First-principles data

Task: estimate the PBE0-D3(BJ)//ωB97X-D3(BJ) result for the gas-phase dissociative electron attachment e⁻ + Si(NMe2)(OH) → Si(OH)⁻ + NMe2 (remark: not checked against measurements).
Answer: thermodynamic threshold (T = 0 K) 3.35 eV

Q: What does CCSD(T)//ωB97X-D3(BJ) give for the polar dissociation of an isolated YCl$_{3}$(AsH$_{3}$) molecule to YCl$_{2}$(AsH$_{3}$)⁺ and Cl⁻ by electron impact (remark: not checked against measurements)?
A: The thermodynamic threshold (T = 0 K) is 7.82 eV.

Task: estimate the B2GP-PLYP-D3(BJ)//ωB97X-D3(BJ) result for the electron-impact fragmentation of AlCl(PH₃) gas into the cation Al(PH₃)⁺ and the atomic anion Cl⁻ (remark: not checked against measurements).
Answer: thermodynamic threshold (T = 0 K) 6.76 eV

Q: What does B2GP-PLYP-D3(BJ)//ωB97X-D3(BJ) give for dissociative electron attachment to gas-phase SiFBr$_{2}$ yielding SiFBr⁻ + Br (remark: not checked against measurements)?
A: The thermodynamic threshold (T = 0 K) is 1.18 eV.

Q: What does r2SCAN-D4//ωB97X-D3(BJ) give for the gas-phase dissociative electron attachment e⁻ + SnCl4(SMe2) → SnCl3(SMe2) + Cl⁻ (remark: not checked against measurements)?
A: The thermodynamic threshold (T = 0 K) is -0.25 eV.

Task: estimate the r2SCAN-D4//ωB97X-D3(BJ) result for the GaH(OH) + H⁻ channel of DEA to gaseous GaH$_{2}$(OH) (remark: not checked against measurements).
Answer: thermodynamic threshold (T = 0 K) 2.54 eV

Task: estimate the ωB97M-V//ωB97X-D3(BJ) result for the gas-phase dissociative ionization e⁻ + Se(OEt) → Se⁺ + OEt + 2 e⁻ (remark: not checked against measurements; a structure keeps a stray imaginary mode).
Answer: thermodynamic threshold (T = 0 K) 12.04 eV

Q: What does PBE0-D3(BJ)//ωB97X-D3(BJ) give for the gas-phase dissociative ionization e⁻ + In(OMe) → In + OCH3⁺ (rearranged) + 2 e⁻ (remark: not checked against measurements)?
A: The thermodynamic threshold (T = 0 K) is 10.60 eV.

Task: estimate the B2GP-PLYP-D3(BJ)//ωB97X-D3(BJ) result for the gas-phase ion-pair formation e⁻ + Ca(allyl) → Ca⁺ + allyl⁻ + e⁻ (remark: not checked against measurements).
Answer: thermodynamic threshold (T = 0 K) 7.02 eV

Q: What does PBE0-D3(BJ)//ωB97X-D3(BJ) give for the gas-phase dissociative ionization e⁻ + SiH2(NsBu2) → SiH2 + NsBu2⁺ (rearranged) + 2 e⁻ (remark: not checked against measurements)?
A: The thermodynamic threshold (T = 0 K) is 7.51 eV.

Task: estimate the CCSD(T)//ωB97X-D3(BJ) result for the gas-phase dissociative ionization e⁻ + AsH2Ph → AsHPh + H⁺ + 2 e⁻ (remark: not checked against measurements).
Answer: thermodynamic threshold (T = 0 K) 16.56 eV

Task: estimate the ωB97M-V//ωB97X-D3(BJ) result for the gas-phase electron-impact dissociative ionization e + TiF(NH$_{2}$) → Ti(NH$_{2}$)⁺ + F + 2e (remark: not checked against measurements).
Answer: thermodynamic threshold (T = 0 K) 12.63 eV